Simulation summary

- bare copper(111), reaction Hf(NMe2)4 → C8H23HfN4* + H* (by C-H scission; Hf(NMe2)4 = tetrakis(dimethylamido)hafnium) at a full inhibitor layer of 1,3-dimethylimidazol-2-ylidene (bound by IMe → C5H7N2* + ½ H2; 3.4 per nm²), less one molecule per cell,, cell footprint 1.48 nm²: rev-vdW-DF2//r²SCAN+rVV10 (remark: not checked against measurements; a product has no bond to the surface, and might desorb; the inhibitors move aside, over an unknown barrier) reaction energy (from the separated reactants to the adsorbed products) 0.61 eV
- (2×1)-reconstructed Si<sub>0.5</sub>Ge<sub>0.5</sub>(100) with each dimer atom capped by one H, reaction Si-H* + Ru(tmm)(CO)3 → Si-Ru(CO)3(tmm·H)* (Ru(tmm)(CO)3 = tricarbonyl(trimethylenemethane)ruthenium), cell footprint 1.22 nm²: rev-vdW-DF2//r²SCAN+rVV10 (remark: not checked against measurements; one random arrangement of the alloy) reaction energy (from the separated reactants to the adsorbed products) -0.74 eV
- elementary step CCHCHC* + O* → CCHCC* + OH* on Co(0001): rev-vdW-DF2 (remark: not checked against measurements) reaction energy (each species adsorbed separately) 0.69 eV
- the reaction MoCl4* + AlH2* → AlH2Cl* + MoCl3* on Mo(110): rev-vdW-DF2 (remark: this method puts whole depositions too far uphill) reaction energy (each species adsorbed separately) 0.44 eV
- elementary step CH<sub>2</sub>C(O)CHCHCHCH* + * → CHCHCHCHC(CH)O* + H* on Ir(211): optB88-vdW//rev-vdW-DF2 (remark: not checked against measurements) reaction energy (each species adsorbed separately) -0.19 eV
- splitting of CH<sub>2</sub>C(C)O* into co-products CH<sub>2</sub>* and CCO* on the (10-11) face of ruthenium: r²SCAN+rVV10//rev-vdW-DF2 (remark: not checked against measurements) reaction energy (each species adsorbed separately) -0.20 eV
- OH-terminated amorphous Ta<sub>2</sub>O<sub>5</sub> (4.7 OH/nm²), reaction O-Hf(C5H5)(NMe2)2* + H2O → O-Hf(C5H5)(NMe2)(OH)* + HNMe2 (co-reactant's ligand exchange; following O-H* + HfCp(NMe2)3 → O-Hf(C5H5)(NMe2)2* + HNMe2; the grafted Hf is bonded to one O of the surface), cell cross-section 1.27 nm² parallel to the surface: ωB97M-V//r²SCAN+rVV10 (remark: not checked against measurements; one patch of a glass that a learned potential made; other bonds change too) reaction energy (from the separated reactants to the separated products) 0.06 eV, reaction energy (from the separated reactants to the adsorbed products, before desorption) -1.34 eV, desorption energy of the gaseous product 1.40 eV
- a-SiO<sub>2</sub> with a surface OH coverage of 4.1 per nm², reaction O-H* + Ru(EtCp)2 → O-Ru(EtCp)* + EtCpH (Ru(EtCp)2 = bis(ethylcyclopentadienyl)ruthenium) at a full inhibitor layer of CF3COOH (bound by CF3COOH + OH* → C2O2F3* + H2O; 3.4 per nm²), less one molecule per cell,, cell footprint 1.45 nm²: HSE06-D3(BJ)//r²SCAN+rVV10 (remark: not checked against measurements; one patch of a glass that a learned potential made; the slab has a lower form) reaction energy (from the separated reactants to the adsorbed products) 1.48 eV
- Si(111), with one H on each top Si atom, etch step (*Si)GeBr3 + H(g) → *Si• + GeHBr3(g) (H• breaking the last Ge-Si back bond, from the Ge side), 1.15 nm² cell: HSE06-D3(BJ)//r²SCAN+rVV10 (remark: not checked against measurements; its electronic state is in doubt) reaction energy (from the separated reactants to the adsorbed products, before desorption) -0.76 eV, desorption energy of the gaseous product 0.59 eV
- a-HfO<sub>2</sub> with a surface OH coverage of 6.7 per nm², reaction O-H* + MoCl5 → O-MoCl4* + HCl at a full inhibitor layer of aniline (bound by aniline + OH* → C6H6N* + H2O; 4.2 per nm²), less one molecule per cell,, cell footprint 1.19 nm²: optB88-vdW//r²SCAN+rVV10 (remark: not checked against measurements; one patch of a glass that a learned potential made; other bonds change too) reaction energy (from the separated reactants to the separated products) -1.36 eV
- HCl* → Cl* + H* dissociation on Si-terminated RhSi(011) (MnP type, axes b < a < c): r²SCAN+rVV10//rev-vdW-DF2 (remark: not checked against measurements) reaction energy (each species adsorbed separately) -1.46 eV
- reaction step Ta(NH<sub>3</sub>)Cl(ad) → Ta(HCl)(NH<sub>2</sub>)(ad) over ε-TaN(10-11) with nitrogen termination: rev-vdW-DF2 (remark: this method puts whole depositions too far uphill) reaction energy (each species adsorbed separately) 1.54 eV
- elementary step SiClI<sub>2</sub>* → SiI<sub>2</sub>* + Cl* at the Co/Si-terminated (110) surface of CoSi<sub>2</sub>: r²SCAN+rVV10//rev-vdW-DF2 (remark: not checked against measurements; an adsorbate has partly split) reaction energy (each species adsorbed separately) 0.05 eV
- the reaction CCHCHCHC* → CHCHC* + CHC* on Rh(211): RPBE//rev-vdW-DF2 (remark: not checked against measurements) reaction energy (each species adsorbed separately) -0.09 eV
- the reaction TiCpCl2* + AlH3Cl* → TiHCpCl2* + AlH2Cl* on Al-terminated γ-TiAl(110): r²SCAN+rVV10//rev-vdW-DF2 (remark: this method puts whole depositions too far uphill; the energy of spin polarization is rev-vdW-DF2's; a bond is so stretched that an adsorbate may be little more than its pieces; the slab's lower magnetic state isn't used) reaction energy (each species adsorbed separately) -0.06 eV
- elementary step TiNCl<sub>2</sub>* → TiNCl* + Cl* at the N/Ti-terminated (100) surface of TiN: RPBE//rev-vdW-DF2 (remark: this method puts whole depositions too far uphill) reaction energy (each species adsorbed separately) 1.03 eV